sulvanite-type Cu3TaTe4; PET-OMAD-S (machine-learned potential); Hill-averaged shear modulus G_H: 18.74 GPa; Hill-averaged Young's modulus: 47.15 GPa; stiffness matrix element C11: 57.12 GPa; stiffness matrix element C12: 20.13 GPa; stiffness matrix element C44: 18.91 GPa; isotropic Poisson ratio (VRH): 0.258
vacancy-ordered double perovskite Rb2SnBr6 in Fm-3m, +1.5% biaxial strain in the (110) plane; LDA; volume per atom: 30.5 Å³/atom
orthorhombic Ba3ZrTi2O9 in Cmm2; PET-OMat-S (machine-learned potential); volume per atom: 14.1 Å³/atom
orthorhombic TiTaNbRu3 in Amm2, -3.6% biaxial strain in the (010) plane, other dimensions held; r²SCAN; mean NN distance: 2.594 Å; minimum first-shell coordination distance d_min of Ti: 2.528 Å; largest Ti–ligand distance in the first coordination shell: 2.658 Å